[LAK] Ag2CdSiSe2S2 (space group Pc, no. 7) (remark: doubtful: it includes the strain energy of another functional's geometry): mixing enthalpy with respect to Pmn21 Ag2CdSiS4 and Pmn21 Ag2CdSiSe4 = 1.404 meV/atom